First-principles data

Within HSE06 ΔSCF on r2SCAN+rVV10 geometries, a fluorinated bixbyite Y2O3(111) slab with 9.3 F atoms per nm² of surface (remark: its lab check passed, but had no case like this; one of several forms of this termination; its calibration, in a metal, may not carry over) is found to have a vacuum-referenced Y 3d5/2 XPS binding energy of the interior component at a depth of roughly 4 Å (calibrated to a single measured peak) of 160.80 eV.